PBEsol run on AgCd5 (Cm) finished: Allen–Dynes logarithmic average frequency = 9.2 meV, λ⟨ω²⟩ = 30 meV²
PBEsol run on Sc4TiN5 (I4/mmm) finished: Allen–Dynes logarithmic average frequency = 37.9 meV, λL (clean limit) = 61 nm, ξ0 (clean limit) = 2628 nm, relative width of the superconducting gap distribution on the Fermi surface = 354 %, λ⟨ω²⟩ = 735 meV²